Simulation summary

* PtSbSe in P3m1: MS-PBEl electronic density of states near the Fermi level (within about 0.2 eV) 0.440 states/eV per atom, mean magnitude of the group velocity on the Fermi surface 7.151 10⁵ m/s, relative total energy (P213 phase taken as zero) 70.14 meV/atom
* C2H3P in Cmc2_1, at 1.5 gigapascals: r2SCAN+D3(BJ) (remark: without LO-TO splitting) maximum zone-center phonon frequency (no LO-TO splitting) 3050 cm⁻¹